First-principles data

crystal  space group  theory  result
GeI6Sr2  R-3m, No. 166  optPBE-vdW  enthalpy of formation -1.6 eV atom⁻¹
InAl3SbAs3  P3m1  r2SCAN meta-GGA  average volume per atom 26 Å3/atom
IrMgRuTi  F-43m, No. 216  DFT (PBEsol)  density of electronic states g(E) within roughly 0.2 eV on either side of the Fermi level 0.698 states/eV per atom; mean magnitude of the group velocity on the Fermi surface 4.438 10⁵ m/s; shear modulus (VRH average) 90.51 GPa; E_Hill 235.9 GPa; second-order elastic constant C11 313.8 GPa; second-order elastic constant C12 143.3 GPa
Zr2GaC  R3m  DFT (PBEsol)  second-order elastic constant C13 68.48 GPa; second-order elastic constant C33 237.1 GPa; second-order elastic constant C44 77.15 GPa; Drude plasma energy ħω_p averaged over directions 3.910 eV; Drude plasma frequency for light polarized in the basal plane 4.583 eV; ħω_p,c 1.960 eV